Computed values

compound & space group & functional & result \\
\hline
monoclinic NiV₂O₆·4H₂O & C2/c & r2SCAN+U & H 1s orbital occupancy per atom 0.4; H 1s-band center vs. VBM (occupied states) -6.72 eV \\
orthorhombic Cu1 S3 Sm1 Sr1 & Pnma & r²SCAN & Sm 5d orbital occupancy per atom 1.9; Cu 3d orbital occupancy per atom 9.7; Cu 3d-band center vs. VBM (occupied states) -1.78 eV; S 3p orbital occupancy per atom 5.0; S 3p-band center vs. VBM (occupied states) -2.80 eV \\
triclinic Br2 Cs2 I4 U1 & P1̄ & r2SCAN+U & Cs 5p orbital occupancy per atom 6.0; Cs 5p-band center vs. VBM (occupied states) -7.54 eV; U 6d orbital occupancy per atom 2.4; U 5f orbital occupancy per atom 2.8; U 5f-band center vs. VBM (occupied states) -0.80 eV; I 5p orbital occupancy per atom 5.4 \\
orthorhombic ordered Hf₀.₇₅Ti₀.₂₅Bi & Pmmn & r2SCAN+rVV10 & Bi 6p orbital occupancy per atom 3.4; band center ε_6p − EF of occupied Bi states -2.40 eV \\
orthorhombic Ga3 Hf2 & Fdd2 & r²SCAN & Hf 5d orbital occupancy per atom 3.1; band center ε_5d − EF of occupied Hf states -2.05 eV; Ga 4s orbital occupancy per atom 1.0; band center ε_4s − EF of occupied Ga states -6.90 eV; Ga 4p orbital occupancy per atom 2.2; band center ε_4p − EF of occupied Ga states -3.51 eV \\
trigonal Ba1 Br6 In1 Rb1 & P3̄1c & r2SCAN+rVV10 & Rb 4p orbital occupancy per atom 6.0; Rb 4p-band center vs. VBM (occupied states) -8.95 eV; Ba 5p orbital occupancy per atom 6.0; Ba 5p-band center vs. VBM (occupied states) -11.15 eV; In 5s orbital occupancy per atom 0.9; In 5s-band center vs. VBM (occupied states) -5.33 eV \\
orthorhombic Ge1 Rh3 Ti2 & Cmmm & r²SCAN & Ti 3d orbital occupancy per atom 2.7; band center ε_3d − EF of occupied Ti states -2.82 eV; Rh 4d orbital occupancy per atom 8.3; band center ε_4d − EF of occupied Rh states -3.40 eV; Ge 4s orbital occupancy per atom 1.4; band center ε_4s − EF of occupied Ge states -9.64 eV \\
orthorhombic Ni5 P3 Sr1 & Cmcm & r²SCAN & Ni 3d orbital occupancy per atom 8.9; band center ε_3d − EF of occupied Ni states -2.45 eV; P 3p orbital occupancy per atom 4.0; band center ε_3p − EF of occupied P states -5.01 eV \\
tetragonal Ge1 Pd5 Si1 & P4/mmm & r²SCAN & Pd 4d orbital occupancy per atom 9.3; band center ε_4d − EF of occupied Pd states -3.24 eV; Ge 4s orbital occupancy per atom 1.5; band center ε_4s − EF of occupied Ge states -8.72 eV; Ge 4p orbital occupancy per atom 2.6; band center ε_4p − EF of occupied Ge states -4.31 eV \\
monoclinic Ba1 O8 Pt1 S2 & C2/m & r²SCAN & O 2p orbital occupancy per atom 4.9; O 2p-band center vs. VBM (occupied states) -4.65 eV \\
tetragonal Au1 Cu1 Sn2 Sr1 & I4̄m2 & r²SCAN & Cu 3d orbital occupancy per atom 9.8; band center ε_3d − EF of occupied Cu states -2.95 eV; Au 5d orbital occupancy per atom 9.7; band center ε_5d − EF of occupied Au states -5.10 eV; Sn 5s orbital occupancy per atom 1.6; band center ε_5s − EF of occupied Sn states -7.58 eV \\
triclinic Ir1 Ni3 Rh1 & P1̄ & r²SCAN & Ni 3d orbital occupancy per atom 8.7; band center ε_3d − EF of occupied Ni states -2.25 eV; Rh 4d orbital occupancy per atom 8.3; band center ε_4d − EF of occupied Rh states -3.18 eV; Ir 5d orbital occupancy per atom 8.0; band center ε_5d − EF of occupied Ir states -3.57 eV \\
TlOH & P21 & r2SCAN+rVV10 & H 1s orbital occupancy per atom 0.3; H 1s-band center vs. VBM (occupied states) -6.24 eV \\
tetragonal O5 Ti4 & I4/m & r2SCAN+U & Ti 3d orbital occupancy per atom 2.4; Ti 3d-band center vs. VBM (occupied states) -3.08 eV; O 2p orbital occupancy per atom 5.0; O 2p-band center vs. VBM (occupied states) -5.99 eV \\
orthorhombic Al2 Au2 Ba3 & Immm & r²SCAN & Ba 5p orbital occupancy per atom 6.0; band center ε_5p − EF of occupied Ba states -14.20 eV; Au 5d orbital occupancy per atom 9.8; band center ε_5d − EF of occupied Au states -4.77 eV; Al 3p orbital occupancy per atom 2.8; band center ε_3p − EF of occupied Al states -2.01 eV \\
C5H4CdN10 & P-1 & r2SCAN+rVV10 & Cd 4d orbital occupancy per atom 10; Cd 4d-band center vs. VBM (occupied states) -7.08 eV; C 2p orbital occupancy per atom 2.4; C 2p-band center vs. VBM (occupied states) -5.74 eV; N 2p orbital occupancy per atom 3.3; N 2p-band center vs. VBM (occupied states) -4.62 eV \\
monoclinic As3 Ge2 Si1 & C2/m & r2SCAN+rVV10 & Ge 4s orbital occupancy per atom 1.3; Ge 4s-band center vs. VBM (occupied states) -9.33 eV; Ge 4p orbital occupancy per atom 2.5; Si 3p orbital occupancy per atom 2.6; As 4s orbital occupancy per atom 1.7; As 4s-band center vs. VBM (occupied states) -10.72 eV \\
orthorhombic Bi1 F1 O6 Ta2 & Imma & r²SCAN & Bi 6s orbital occupancy per atom 1.9; Bi 6s-band center vs. VBM (occupied states) -8.54 eV; Bi 6p orbital occupancy per atom 1.0; Bi 6p-band center vs. VBM (occupied states) -4.54 eV; Ta 5d orbital occupancy per atom 2.3; Ta 5d-band center vs. VBM (occupied states) -3.83 eV \\
triclinic C₁₂H₁₆N₂O₄ & P1̄ & r2SCAN+rVV10 & N 2p orbital occupancy per atom 2.7; N 2p-band center vs. VBM (occupied states) -6.61 eV \\
monoclinic C₁₃H₁₄F₃NO₃ & P2₁ & r2SCAN+rVV10 & N 2p orbital occupancy per atom 3.8; N 2p-band center vs. VBM (occupied states) -5.94 eV; F 2p orbital occupancy per atom 5.1; F 2p-band center vs. VBM (occupied states) -6.51 eV \\
orthorhombic Cu1 Nb5 & Cmmm & r²SCAN & Nb 4d orbital occupancy per atom 4.3; band center ε_4d − EF of occupied Nb states -1.85 eV; Cu 3d orbital occupancy per atom 9.6; band center ε_3d − EF of occupied Cu states -3.32 eV \\
monoclinic C₁₃H₉NOS & P2₁ & r2SCAN+rVV10 & C 2p orbital occupancy per atom 2.7; C 2p-band center vs. VBM (occupied states) -4.98 eV; H 1s orbital occupancy per atom 0.7; H 1s-band center vs. VBM (occupied states) -5.59 eV; O 2p orbital occupancy per atom 4.6; O 2p-band center vs. VBM (occupied states) -3.01 eV \\
tetragonal Bi1 La1 Pd2 Sn1 & P4/nmm & r²SCAN & Bi 6p orbital occupancy per atom 3.4; band center ε_6p − EF of occupied Bi states -3.22 eV \\
triclinic Au1 O8 P2 Ru1 & P1̄ & r²SCAN & Au 5d orbital occupancy per atom 9.2; Au 5d-band center vs. VBM (occupied states) -2.73 eV; Ru 4d orbital occupancy per atom 5.8; Ru 4d-band center vs. VBM (occupied states) -3.86 eV; P 3p orbital occupancy per atom 1.0; P 3p-band center vs. VBM (occupied states) -6.63 eV \\